Calculations on orthorhombic LaGaTe2 [Pmc21, #26] with LDA yield a hole mass (harmonic mean over directions) of 0.306 m_e. With mBEEF, we obtain for tetragonal HfPt2Ag [P4/mmm, #123] a density of states within about 0.2 eV of the Fermi level of 0.243 states/eV per atom and a mean Fermi velocity of 7.960 10⁵ m/s. Calculations on tetragonal Au2AgCu [P4/mmm, #123] with PET-MAD-S 1.6 (machine-learned potential) yield a lowest optical phonon at the zone centre (negative if imaginary) of 61.54 cm⁻¹. Calculations on AgCd2Ga [R3m] with PET-MAD-S 1.6 (machine-learned potential) yield a shear modulus (Hill average) of 8.23 GPa, a Young's modulus (Hill average) of 23.63 GPa, an elastic constant C11 of 77.57 GPa, an elastic constant C12 of 53.45 GPa, an elastic constant C13 of 56.59 GPa and an elastic constant C33 of 69.16 GPa. Calculations on TiNi2Si2 [P4/mbm] with PET-OMat-S (machine-learned potential) yield a lowest optical phonon at the zone centre (negative if imaginary) of 97.77 cm⁻¹. With PBEsol, we obtain for Sr2PdAgP2 [P-6m2] a phonon-limited resistivity at 300 K of 17 μΩ cm. Calculations on rhombohedral MgZrN2 [R-3m, #166] (pressurized to 15 GPa) with PET-OMat-S (machine-learned potential) yield a volume of 11 Å³/atom. Calculations on orthorhombic CsAlSeS [Ama2, #40] with MACE-MPA-0 (machine-learned potential) yield a volume of 37 Å³/atom. Calculations on NaLi3Be2Te2S2 [Cm] with HISS (remark: doubtful: the cell and its end members may not have kept one structure) yield an energy of mixing from NaLi3Be2S4 and NaLi3Be2Te4 in the Cm structure of 20.22 meV/atom. With HSE06, we obtain for tetragonal ScSbO4 [I41/a, #88] a density of 5.750 g/cm³, a mean distance to the nearest neighbour of 1.938 Å, a lattice constant a of 5.001 Å, a lattice constant c of 10.65 Å and a mean distance from the Sc site to its 8 nearest neighbours of 2.232 Å. Calculations on hexagonal ZrPdGa [P-6m2, #187] with HSE06 yield a formation energy of -0.8 eV/atom. Calculations on tetragonal LiHg2AlSe4 [I-4, #82] (biaxial ε∥ = +3%, (110) plane) with r²SCAN yield a computed band gap of 1.1 eV. With rSCAN, we obtain for monoclinic ordered In0.75Ga0.25P [Pm, #6] (remark: doubtful: it includes the strain energy of another functional's geometry) a formation energy of -0.4 eV/atom. With HSE06, we obtain for WC-type ZrSe (remark: without LO-TO splitting) a highest zone-center phonon frequency of 245 cm-1. Calculations on tetragonal Al2GeO [I-42d, #122] with PET-OMAD-S (machine-learned potential) (remark: without LO-TO splitting) yield a highest zone-center phonon frequency of 441 cm-1. With r2SCAN+D3(BJ)-ATM, we obtain for Cs5CuSbAs [R3m] a mean electronic relative permittivity of 6.393 and a long-wavelength refractive index (mean over directions) of 2.529. Calculations on YMgRh2Ge2 [P-3m1] with BEEF-vdW yield a formation energy of -0.8 eV/atom. With PBEsol, we obtain for tetragonal ordered Sc0.75In0.25N [I4/mmm, #139] (-1% strain applied along the [001] axis) a volume of 11 Å³/atom. With HSE06, we obtain for tetragonal HfZrCu [I4mm, #107] a computed band gap of 0.0 eV. Calculations on monoclinic KLu2TaO6 [C2/m, #12] with r²SCAN yield a highest zone-centre vibration of the computed cell of 818.0 cm⁻¹. Calculations on tetragonal Rh2IrAl3 [P4/mmm, #123] with r²SCAN yield a density of states within about 0.2 eV of the Fermi level of 0.245 states/eV per atom, a Drude plasma energy (mean over directions) of 4.380 eV, a Drude plasma energy (in the basal plane) of 4.415 eV, a Drude plasma energy (along c) of 4.309 eV, a resistivity times mean free path, ρλ (mean over directions) of 21.09 10⁻¹⁶ Ω m² and a resistivity times mean free path, ρλ (in the basal plane) of 19.88 10⁻¹⁶ Ω m². With rev-vdW-DF2, we obtain for tetragonal Cu2TlAlS4 [I-4, #82] (remark: doubtful: it includes the strain energy of another functional's geometry) a formation energy of -0.6 eV/atom. Calculations on tetragonal Ca2CrO4 [I4/mmm, #139] with PBEsol+SOC yield a density of states within about 0.2 eV of the Fermi level of 0.333 states/eV per atom, a largest spin moment on one atom of 1.653 μB and a largest orbital moment on one atom, in size of 0.029 μB. With r2SCANh, we obtain for tetragonal Rb2Ca2PAs [P4mm, #99] a computed smallest direct gap of 2.537 eV. With MS2, we obtain for MoSi2-type Cr2Al (biaxial ε∥ = +1.6%, (110) plane) a volume of 13 Å³/atom. Calculations on monoclinic Sr6S5Se [C2/m, #12] with LDA (remark: doubtful: it includes the strain energy of another functional's geometry) yield a formation energy of -2.3 eV/atom. Calculations on cubic NbNiCuAl [F-43m, #216] with MACE-MPA-0 (machine-learned potential) yield a longitudinal speed of sound in a polycrystal of 5.825 km/s, a transverse speed of sound in a polycrystal of 2.735 km/s and an elastic Debye temperature of 382.3 K. Calculations on GeSi11 [P3m1] with PBEsol yield an elastic constant C33 of 207.1 GPa, an elastic constant C44 of 46.81 GPa, a Poisson's ratio (Hill average) of 0.233, a Vickers hardness (empirical estimate) of 8.989 GPa, a longitudinal speed of sound in a polycrystal of 8.094 km/s and a transverse speed of sound in a polycrystal of 4.775 km/s. With MACE-MPA-0 (machine-learned potential), we obtain for Y3AlN4 [R3m] (on the lattice of In3AlN4) (remark: without LO-TO splitting) a highest zone-center phonon frequency of 783 cm-1. Calculations on rhombohedral Pd5In [R32, #155] with PBEsol yield a volume of 15 Å³/atom. With DD-r2SCANH+SOC, we obtain for monoclinic Li2Tl2STe3 [C2, #5] (biaxial ε∥ = -0.5%, (001) plane) a computed band gap of 1.4 eV. Calculations on orthorhombic La2PdCu [Amm2, #38] with PBEsol yield a volume of 24 Å³/atom.